Simulation summary

When ZrCu4Zn in F-43m, No. 216 is calculated with PET-OMat-S (machine-learned potential), the ΔE_f is -0.2 eV/atom. When Sr2ScNbO6 in I4/m is calculated with optPBE-vdW, the ΔE_f is -3.4 eV/atom. We ran DFT-PBEsol on In2Al2SeS3 in C2/m and found that its ΔE_f is -0.7 eV/atom. When ScAsSeTe2 in R-3m, No. 166 is calculated with mBEEF (remark: doubtful: it includes the strain energy of another functional's geometry), the ΔE_f is -0.7 eV/atom. We ran DFT (r2SCAN) on AlIn3Ge4O14 in R-3m, No. 166 and found that its ΔE_f is -2.0 eV/atom. We ran hybrid DFT (HSE06) on Ta2SnSi3C6 in P1, No. 1 and found that its ΔE_f is 0.6 eV/atom. We ran DFT-PBEsol on CdZrSi2O7 in C2, No. 5 and found that its ΔE_f is -2.7 eV/atom. When Ag3NbSe3Te in R3m, No. 160 is calculated with DFT (r2SCAN), the ΔE_f is -0.5 eV/atom. When Hf3InO in Cmcm, No. 63 is calculated with DFT (r2SCAN), the ΔE_f is -1.2 eV/atom. When PbTa5Ge6 in Cmmm, No. 65 is calculated with SCAN (remark: doubtful: it includes the strain energy of another functional's geometry), the ΔE_f is 0.1 eV/atom. We ran DFT (LDA) on stannite-type Cu2CoSnSe4 (remark: doubtful: it includes the strain energy of another functional's geometry) and found that its ΔE_f is -0.1 eV/atom. When K2NiPbO4 in P2/m (spins ferromagnetic) is calculated with GAM (remark: doubtful: it includes the strain energy of another functional's geometry), the ΔE_f is -0.8 eV/atom. We ran PET-OMat-S (machine-learned potential) on CoNiV2Sb4 in P-31m, No. 162 and found that its ΔE_f is -0.1 eV/atom. When VCo in P4/nmm, No. 129 is calculated with MS2 (remark: doubtful: it includes the strain energy of another functional's geometry), the ΔE_f is -0.2 eV/atom. When La2Ru2PbSi in P4mm, No. 99 is calculated with OFR2 (remark: doubtful: it includes the strain energy of another functional's geometry), the ΔE_f is -0.5 eV/atom. When ZrRuCoGa in F-43m, No. 216 is calculated with DFT-PBEsol, the ΔE_f is -0.5 eV/atom. We ran rev-vdW-DF2 on Pr2GeBr2 in P-3m1, No. 164 and found that its ΔE_f is -1.6 eV/atom. When Cu4Ag3In3Sn2 in R3m, No. 160 is calculated with PET-OMat-S (machine-learned potential), the ΔE_f is 0.1 eV/atom. We ran hybrid DFT (HSE06) on Mg2HgZnTe4 in Cm, No. 8 (remark: doubtful: it includes the strain energy of another functional's geometry) and found that its ΔE_f is -0.7 eV/atom. We ran DFT (r2SCAN) on Cs2CoF5 in P4/mmm, No. 123 and found that its ΔE_f is -2.7 eV/atom. When A15 Cr3Ge is calculated with DFT (r2SCAN), the ΔE_f is 0.1 eV/atom. When CaHgAs in C2/m is calculated with SevenNet-l3i5+D3(BJ) (machine-learned potential), the ΔE_f is -0.7 eV/atom. We ran DFT (r2SCAN) on AlGa2N2P in P3m1 and found that its ΔE_f is -0.7 eV/atom. We ran DFT-PBEsol on Rh4Sb4SeS3 in R3 and found that its ΔE_f is -0.6 eV/atom.